With r2SCAN+rVV10, we obtain for bare tetragonal SrTiO3(001), TiO2-ended, after 7.4 O per nm² were each replaced by 2 F (1.21 nm² cell) (remark: a rebuilt layer, which a real surface needn't reach; from a provisional projection; the slab may be too thin) a mean ICOHP of the intact back bonds to O before the modification (surface Ti bonded to 1 F of the added atoms) of -4.61 eV and a mean ICOHP of the intact back bonds to O after the modification (surface Ti bonded to 1 F of the added atoms) of -4.86 eV.